{"formula": "NbPdB", "sg": "Cmcm", "xc": "DFT-r2SCAN", "plasma frequency [eV]": 4.39, "root-mean-square Fermi velocity [×10⁵ m/s]": 4.43, "ρλ [×10⁻¹⁶ Ω m²]": 12.5, "lowest free-carrier plasma energy [eV]": 2.86, "plasma frequency along the direction where it is highest [eV]": 5.08, "product of resistivity and electron mean free path along the most favourable axis [×10⁻¹⁶ Ω m²]": 9.74}